Computed values

amorphous In-Ga-Zn oxide (In:Ga:Zn = 5:1:3), In atom (bonded to 6 O at 2.13 to 2.34 Å) (the higher in coupling of 2 such), defect-free, quenched sample 2 / LAK on r2SCAN geometries (remark: such values missed their lab check, which had only other elements; a learned potential made the glass) / ¹¹⁵In nuclear quadrupole coupling constant (C_Q) 144 MHz
interstitial H near the interface of HfO2/SiO2 on Si(001), 0.2 Å on the Si side of interface 1, the top Si(001) face under SiO2, coordinated by 2 Si at charge +1 and by 1 Si at charge -1 / DFT-HSE06 (remark: one site in one model) / total spin magnetisation in charge state -1 0.00 μ_B / shortest bond distance from the H atom, to a neighbouring Si, charge state -1 1.552 angstrom / intrinsic atomic orbital charge, H atom, q = -1 -0.23 e
Mo(110), with half a layer of O in threefold hollows (2×1), F atom (bonded to 2 Mo of the surface; F-surface Mo 2.09 to 2.12 Å; one of 2 alike) of reacted NF3 (split into N (on Mo) and 3 × F (on Mo)), coverage 0.89 per nm² / r2SCAN ΔSCF on r2SCAN+rVV10 geometries (remark: not checked against measurements; other products may be lower) / F 1s BE shift (after adding the work function of the surface without adsorbates, reference: F attached to N in NF3 vapor) -5.91 eV / F 1s XPS shift due to initial-state effects, relative to N-bound F in NF3 vapor, after adding the work function of the surface without adsorbate -2.19 eV / final-state effect on the F 1s core-electron binding energy shift from F bonded to N in gaseous NF3, with energy scales aligned by adding the adsorbate-free surface's work function -3.72 eV
bare Ru(0001), C atom (in C12H10Mo; bonded to H, 2 C and Mo; one of 7 alike) of reacted Mo(C6H6)2 (split into C12H10Mo (on Ru) and 2 × H (on Ru)), coverage 0.99 per nm² / r2SCAN ΔSCF on r2SCAN+rVV10 geometries (remark: not checked against measurements; other products may be lower) / core-level C 1s binding-energy shift (relative to C bonded to H, 2 C and Mo in gaseous Mo(C6H6)2, after adding the adsorbate-free surface's work function) -0.22 eV / initial-state part of the C 1s shift (relative to C bonded to H, 2 C and Mo in gaseous Mo(C6H6)2, after adding the adsorbate-free surface's work function) 1.87 eV / final-state (screening) part of the C 1s shift (relative to C bonded to H, 2 C and Mo in gaseous Mo(C6H6)2, after adding the adsorbate-free surface's work function) -2.09 eV
a-Al2O3 slab with 7.2 surface OH per nm², reaction O-H* + AlMe3 → O-AlMe2* + CH4 (AlMe3 = trimethylaluminium), in-plane cell area 1.11 nm², pressure of the gas 10 Pa / transition-state theory on HSE06-D3(BJ)//r2SCAN+rVV10 (remark: r2SCAN+rVV10 missed its lab check on sticking probabilities; a lower path may exist; includes a surface proton's move; one patch of a glass that a learned potential made; the slab has a lower form) / Arrhenius activation energy of the reaction from the adsorbed state at 250 °C 0.37 eV / log10 of the surface reaction rate constant relative to the adsorbed state, k in s⁻¹, T = 250 °C 9.3
a-InGaZnO4 slab with 6.9 surface OH per nm², reaction O-H* + HfCl4 → O-HfCl3* + HCl at a full inhibitor layer of aniline (bound by aniline + OH* → C6H6N* + H2O; 4.3 per nm²), less one molecule per cell,, 1.16 nm² periodic slab model / optB88-vdW//r2SCAN+rVV10 (remark: not checked against measurements; one patch of a glass that a learned potential made; the slab has a lower form) / ΔE, separated reactants → separated products -0.42 eV
PH3 on the Ni/Si-terminated (111) surface of NiSi / detailed balance with unit sticking on rev-vdW-DF2 (remark: this method missed its lab check on binding energies) / common logarithm of the desorption rate coefficient k_des in s⁻¹ at 200 °C 8.1 / common logarithm of the desorption rate coefficient k_des in s⁻¹ at 300 °C 9.4 / common logarithm of the desorption rate coefficient k_des in s⁻¹ at 400 °C 10.3
Cl-terminated Si(111), reaction H2(g) + Cl* → H* + HCl(g) (exchange with a surface group; the two bonds swap partners) at a surface Si atom, 1.15 nm² simulation cell / r2SCAN+rVV10 (remark: not checked against measurements; a higher saddle may lie on the way) / energy barrier measured from the adsorbed state 2.25 eV / ETS − E(separated reactants) 2.22 eV / reverse activation barrier measured from the adsorbed final state 1.64 eV